Calculated properties

r2SCAN+rVV10 predicts that the band of the O-H stretch of weakly hydrogen-bonded OH bonded to Si (2 modes per cell) at the reacting site after the step O-H* + SiMe3(NMe2) → O-SiMe3* + HNMe2 on α-cristobalite SiO$_{2}$(101) surface with 4.9 single silanol groups per nm² (1.6 nm² cell) (remark: such values missed their lab check in r2SCAN+rVV10; the product may have lower forms) has a harmonic wavenumber (intensity-weighted mean) of 3776 cm-1 and a harmonic wavenumber with D in place of H of 2750 cm-1.